[HSE06] (100) intermetallic Hf₂MoZn₂ surface in Cmmm, no. 65, 7.3 Å thick: calculated E_gap = 0.00 eV
[r2SCAN] intermetallic Rh₄Pt in I4/m, no. 87, neutral platinum on the rhodium site, supercell of 30 atoms: mean radial displacement of the defect's first coordination shell (positive outward) = 0.017 Å, maximum host-atom displacement Δr_max = 0.021 Å
[N12] tungsten molybdenum sulfide (W₂Mo₃S₁₀) in Cm, no. 8 (remark: doubtful): electron effective mass = 0.67 mₑ
[r2SCAN] Li₄Ba₂SrCaBi₄ in C2/m, no. 12: formation energy from the elements = -1.01 eV/atom
[rVV10] Al₃B₅N₅P₃ in Cm, no. 8, two-dimensional structure, 2 ML: orientationally averaged effective hole mass (harmonic average) = 0.336 mₑ
[PBEsol+D3] (010) SiGeO₄ surface in Cmmm, no. 65, 12.3 Å thick (remark: doubtful: it includes the strain energy of another functional's geometry): surface energy per unit area = 1.43 J/m^2
[N12] cubic zinc peroxide, niobium-on-zinc substitution, site fraction 1/8: total spin magnetic moment of the cell = 2.998 Bohr magnetons, largest atomic spin magnetic moment = 0.552 Bohr magnetons
[PBEsol] LaScGa2 in Fm-3m, (110) surface, 10.0 Å film: electron work function = 3.27 eV
[HSE12] CaIrGa3 in I4mm, neutral Ga vacancy (8-fold site), 25-atom cell: electronic DOS in a window of about ±0.4 eV centered on the Fermi energy = 0.355 states/eV per atom
[HISS] intermetallic ScCoNiGa in F4̄3m, no. 216: electronic DOS in a window of about ±0.4 eV centered on the Fermi energy = 0.277 states/eV per atom, spin polarization around the Fermi energy = 29.48 %, largest atomic spin magnetic moment = 1.646 Bohr magnetons
[SOGGA] intermetallic Fe₃Co₅Pd₂ in P3m1, no. 156, aluminum-on-iron substitution (site 3 of 3), doped with 16.7% aluminum: electronic DOS in a window of about ±0.4 eV centered on the Fermi energy = 1.180 states/eV per atom, spin polarization around the Fermi energy = -56.25 %, total spin magnetic moment of the cell = 30.46 Bohr magnetons, largest atomic spin magnetic moment = 2.724 Bohr magnetons
[HSE06] titanium gallium nitride (Ti₂GaN) in R3m, no. 160, (112̄0) face, 4.4 Å thick: electronic DOS in a window of about ±0.2 eV centered on the Fermi energy = 0.267 states/eV per atom